At the r²SCAN level, Rb<sub>2</sub>TiMo<sub>3</sub>O<sub>12</sub> (C2) shows a shear modulus of 9 GPa and a Young's modulus of 22 GPa.